Calculations on the first transition state in the aqueous cleavage of the Ge-O bond of Ge(OH)F2-OSiH3 (a cluster model of SiGe's oxide) by HF with H3O⁺ (3 further explicit waters, etchant at 1 mol/L, its parts already together, associative path; at this point: Ge-F forms and H transfer) with ωB97M-V/SMD//B3LYP-D4 yield a Wiberg bond index of the Ge–O bond to the leaving group of 0.81, a central Ge atomic charge (IAO) of 1.91 e, a leaving O atom charge (IAO) of -0.96 e and a WBI of the forming Ge–F bond of 0.08.